At the r2SCAN+rVV10 level, orthorhombic Hf$_4$Nb$_4$TlSi$_8$Sb$_4$Te$_4$ in Cmmm shows a mass per unit volume of 7.85 g/cc, a formation energy with respect to competing phases of 32 meV atom⁻¹, a cohesion energy of 5.25 eV per atom and a DOS at the Fermi level of 0.20 per eV per atom.

At the r²SCAN level, fcc RuH shows a mass per unit volume of 10.85 g/cc, a formation energy with respect to competing phases of 144 meV atom⁻¹, a cohesion energy of 4.17 eV per atom and a DOS at the Fermi level of 0.54 per eV per atom.

At the r2SCAN+rVV10 level, Hf6C5Sb2 in R-3m shows a mass per unit volume of 11.18 g/cc, a formation energy with respect to competing phases of 5 meV atom⁻¹, a cohesion energy of 7.45 eV per atom and a DOS at the Fermi level of 0.17 per eV per atom.

At the r²SCAN level, monoclinic ordered Na$_{0.5}$Li$_{0.5}$BaB$_6$Se in C2/m shows a mass per unit volume of 3.96 g/cc, a formation energy with respect to competing phases of 34 meV atom⁻¹ and a cohesion energy of 5.44 eV per atom.

At the r2SCANh level, Ta7V7MoPoO40 in Cm shows a mass per unit volume of 4.67 g/cc and a formation energy with respect to competing phases of 33 meV atom⁻¹.

According to r2SCAN+rVV10, cubic Ba$_2$Ca$_6$Rh in Fm-3m has a mass per unit volume of 2.70 g/cc, a formation energy with respect to competing phases of 13 meV atom⁻¹, a cohesion energy of 2.73 eV per atom and a DOS at the Fermi level of 1.06 per eV per atom.

At the r2SCAN+U level, orthorhombic PdTa$_{12}$Mo$_{11}$O$_{48}$ in Fmmm shows a mass per unit volume of 7.89 g/cc and a formation energy with respect to competing phases of 56 meV atom⁻¹.

At the r2SCAN+rVV10 level, monoclinic K$_3$Sr$_{16}$Sm$_5$As$_2$S$_{22}$ in C2/m shows a mass per unit volume of 4.02 g/cc and a formation energy with respect to competing phases of 28 meV atom⁻¹.

According to r²SCAN, GaN in P63/mmc has a mass per unit volume of 6.20 g/cc, a formation energy with respect to competing phases of 249 meV atom⁻¹ and a cohesion energy of 4.22 eV per atom. In the lab, GaN (P63mc) shows a cohesive energy of 204.7 kcal/mol (298 K). In the lab, GaN (zincblende, wurtzite) shows a density of 6.1 g/cm³ (300 K).

At the r²SCAN level, monoclinic Sc$_2$NiSi$_2$ in C2/m shows a mass per unit volume of 4.22 g/cc, a formation energy with respect to competing phases of 3 meV atom⁻¹, a cohesion energy of 5.30 eV per atom and a DOS at the Fermi level of 0.42 per eV per atom.

According to r²SCAN, trigonal NdPa$_2$O$_6$ in P-3m1 has a mass per unit volume of 9.41 g/cc, a formation energy with respect to competing phases of -2 meV atom⁻¹ and a DOS at the Fermi level of 0.26 per eV per atom.

At the r²SCAN level, rhombohedral NaAc$_3$CdO$_6$ in R-3c shows a mass per unit volume of 8.57 g/cc, a formation energy with respect to competing phases of 5 meV atom⁻¹ and a cohesion energy of 5.58 eV per atom.

At the GGA-PBEsol level, cubic Co$_{21}$Ge$_2$C$_6$ in Fm-3m shows a mass per unit volume of 9.13 g/cc, a formation energy with respect to competing phases of 12 meV atom⁻¹ and a DOS at the Fermi level of 0.62 per eV per atom.

At the r2SCAN+rVV10 level, orthorhombic ordered Sn$_{0.125}$Si$_{0.875}$ in Cmcm shows a mass per unit volume of 3.05 g/cc, a formation energy with respect to competing phases of 72 meV atom⁻¹, a cohesion energy of 4.58 eV per atom and a DOS at the Fermi level of 0.13 per eV per atom.

According to r2SCAN+U+rVV10, CsMoReO7 in Cc has a mass per unit volume of 5.62 g/cc.

At the r²SCAN level, tetragonal BaZr$_2$Ir$_3$PtAl$_2$ in P4/nmm shows a mass per unit volume of 10.81 g/cc, a formation energy with respect to competing phases of 84 meV atom⁻¹, a cohesion energy of 6.20 eV per atom and a DOS at the Fermi level of 0.51 per eV per atom.

At the r²SCAN level, Zr4Ni2N in Fd-3m shows a mass per unit volume of 7.29 g/cc, a formation energy with respect to competing phases of 37 meV atom⁻¹, a cohesion energy of 6.11 eV per atom and a DOS at the Fermi level of 0.63 per eV per atom.

At the GGA-PBEsol level, tetragonal LaAg$_2$VO$_5$ in I4/mcm shows a mass per unit volume of 6.29 g/cc.

At the GGA-PBEsol level, hexagonal NaY$_3$CuAu$_3$Si$_4$ in P6$_3$/mmc shows a mass per unit volume of 7.41 g/cc, a formation energy with respect to competing phases of 95 meV atom⁻¹ and a DOS at the Fermi level of 0.40 per eV per atom.

According to r²SCAN, monoclinic VAs$_2$ in C2/m has a mass per unit volume of 6.95 g/cc, a formation energy with respect to competing phases of 7 meV atom⁻¹, a cohesion energy of 3.90 eV per atom and a DOS at the Fermi level of 0.13 per eV per atom.

According to r²SCAN, monoclinic Cu$_2$ZnSiSe$_4$ in Pc has a mass per unit volume of 5.26 g/cc, a formation energy with respect to competing phases of 1 meV atom⁻¹ and a cohesion energy of 3.50 eV per atom. When Cu2ZnSiSe4 (orthorhombic, Pmn21) is measured, the density is 5.25 g/cm³ (calculated from lattice parameters).

According to r²SCAN, hexagonal TaNb$_2$CdP$_2$S$_2$ in P-6m2 has a mass per unit volume of 6.87 g/cc, a formation energy with respect to competing phases of 45 meV atom⁻¹, a cohesion energy of 5.33 eV per atom and a DOS at the Fermi level of 0.29 per eV per atom.

At the r2SCAN+rVV10 level, (C6H8ON5)(NO3) in P-1 shows a mass per unit volume of 1.79 g/cc, a formation energy with respect to competing phases of 275 meV atom⁻¹ and a cohesion energy of 4.68 eV per atom.

According to r²SCAN, tetragonal Os$_2$Al$_2$Si in P4/mmm has a mass per unit volume of 11.46 g/cc, a cohesion energy of 6.15 eV per atom and a DOS at the Fermi level of 0.304 per eV per atom.

At the r²SCAN level, trigonal PbTiTeO$_6$ in P312 shows a mass per unit volume of 6.27 g/cc, a formation energy with respect to competing phases of -23 meV atom⁻¹ and a cohesion energy of 4.91 eV per atom.

At the r²SCAN level, orthorhombic NaCd$_2$Ta$_2$N$_5$ in Cmc2$_1$ shows a mass per unit volume of 7.34 g/cc, a formation energy with respect to competing phases of 88 meV atom⁻¹ and a cohesion energy of 5.01 eV per atom.

According to r²SCAN, trigonal Zn$_6$Ga$_2$O$_9$ in P-31m has a mass per unit volume of 6.58 g/cc, a formation energy with respect to competing phases of 140 meV atom⁻¹ and a cohesion energy of 3.98 eV per atom.

At the r²SCAN level, tetragonal V$_5$Mn$_2$Ru in P4/mmm shows a mass per unit volume of 7.48 g/cc, a formation energy with respect to competing phases of 45 meV atom⁻¹, a cohesion energy of 4.73 eV per atom and a DOS at the Fermi level of 0.38 per eV per atom.

At the GGA-PBEsol level, triclinic V$_5$Se$_8$ in P-1 shows a mass per unit volume of 6.35 g/cc, a formation energy with respect to competing phases of 10 meV atom⁻¹ and a DOS at the Fermi level of 0.55 per eV per atom.

At the r2SCAN+rVV10 level, 2H-WSe$_2$ shows a mass per unit volume of 9.15 g/cc, a formation energy with respect to competing phases of -614 meV atom⁻¹ and a cohesion energy of 5.21 eV per atom. In experiments on it, the density is 9.32 g/cm³ and the cohesive energy is 5.13 eV per atom (heats of formation).

At the r²SCAN level, AcB6 in Pm-3m shows a mass per unit volume of 6.53 g/cc, a formation energy with respect to competing phases of -264 meV atom⁻¹, a cohesion energy of 6.42 eV per atom and a DOS at the Fermi level of 0.10 per eV per atom.

At the r²SCAN level, hexagonal ThNi$_2$Ir$_3$ in P6/mmm shows a mass per unit volume of 16.01 g/cc, a formation energy with respect to competing phases of -33 meV atom⁻¹, a cohesion energy of 6.68 eV per atom and a DOS at the Fermi level of 0.67 per eV per atom.